* a-HfO$_2$ (6.7 F/nm²), surface Hf atom (bonded to 5 O and F, and to Cl of the adsorbate; 3.4 Å below the adsorbate-free surface's top heavy atom) beside intact adsorbed SiCl4, coverage = 0.84/nm2: r2SCAN on r2SCAN+rVV10 geometries (remark: one small patch, and a learned potential made the glass; the surface is metastable, as it has a lower form; at best metastable, as a reacted form is lower) Bader atomic charge q(Hf) in the electronic ground state 2.63 e, Bader charge on Hf in the core-hole state, including the charge of the hole 2.77 e